DFT results

When the recoil ejection of F from the surface of Si0.5Ge0.5(100)-(2×1), with one H on each dimer atom, then modified (added HF: 0.8 per nm²) (kick along the outward normal to the F atom, which has 1 F-Si bond to the surface and lies 0.76 Å below the highest atom, 1.22 nm² cell at 0 K) is calculated with r2SCAN, the F–Si bond length to the surface before the recoil is 1.63 Å and the Bader partial charge on the recoil fluorine atom before it is kicked is -0.87 e.